{"compound": "otherwise H-terminated Si(110)", "system": "band of the scissor of NH2 bonded to Si (one mode per cell) at the reacting site after the step NH3(g) → NH2* + H* (at two bonded surface atoms (bare Si and bare Si)), 1.3 nm² cell", "method": "r2SCAN+rVV10", "remark": "not checked against measurements; this method's intensities are noisy on Si and Ge, and weak ones by twofold or more; the product may have lower forms", "IR band intensity per simulation cell (electric field along the surface normal) [km/mol]": 8.1}
{"compound": "hydroxylated α-cristobalite SiO2(101) (single silanols, 4.9 OH/nm²)", "system": "band of the skeletal bend at C bonded to two C and Si (mixed with the C-C stretch of CH bonded to two C; antisymmetric Si-O stretch of O bonded to two Si; one mode per cell) at the reacting site after the step O-H* + SiPh(OMe)3 → O-SiPh(OMe)2* + MeOH, 1.6 nm² cell", "method": "PBEsol", "remark": "not checked against measurements; the product may have lower forms; rough, from few k-points", "sum of the two in-plane components of the infrared intensity per cell [km/mol]": 54}